- ordered In0.125Ga0.875P in I-4m2, #119, Ge on the P site (next to 4 Ga), 1 out of 16: r2SCAN meta-GGA (remark: doubtful) total spin magnetic moment of the cell 0.222 μB, maximum site-projected spin moment 0.039 μB
- Nb6Mo5Al in C2/m, #12: vdW-DF-cx density of states N(E) averaged over approximately E_F ± 0.4 eV 0.660 states/eV per atom
- (100) ordered TiTa0.5Nb1.5 surface in P-1, #2, 10.4 Å slab: DFT (PBEsol) work function 4.07 eV
- (001) CaPdAs2 surface in Cmcm, #63, 9.3 Å slab: HSE06 hybrid DFT density of states N(E) averaged over approximately E_F ± 0.2 eV 0.429 states/eV per atom
- titanium trisulfide (TiS3) in P21/m, #11, Rh on the S site (site 2 of 3), 1 out of 24: rVV10 substitution energy E_sub 1.72 eV
- GaVO4 in Cmcm, Sn substituting for Ga, 1 in 6: r2SCAN meta-GGA lattice constant a 5.636 Å, unit cell dimension b 8.212 Å, unit-cell edge length c 6.106 Å, average bond length at the dopant site (6 nearest neighbors) 2.094 Å, change in average atomic volume 2.802 %
- (10-10) Zr2VC surface in P63/mmc, #194, 11.1 Å slab: DFT (PBEsol) (remark: doubtful: the cell, or its vacuum, may be too small for this result) surface energy γ 1.55 J/m2
- Ag2HgGeSe4 in I-42m, #121: SevenNet-0 (machine-learned potential) isotropic shear modulus μ (Hill approximation) 8.78 GPa, Young's modulus (Voigt–Reuss–Hill average) 24.72 GPa, C11 51.33 GPa, C12 40.97 GPa, C13 40.80 GPa, C33 54.94 GPa
- AuInTe2 in P21, #4: PET-MAD-S 1.6+D3(BJ) (machine-learned potential) bulk elastic modulus 41 GPa
- (100) TaRuAu surface in I4mm, #107, 13.2 Å slab: DFT (PBEsol) surface energy γ 2.75 J/m2
- (110) Ru3RhAl4 surface in P4/mmm, #123, 4.2 Å slab: DFT (PBEsol) work function 4.83 eV
- Sc2O in P-3m1, #164: HSE06 hybrid DFT density of states N(E) averaged over approximately E_F ± 0.2 eV 0.623 states/eV per atom, average v_F 3.955 10⁵ m/s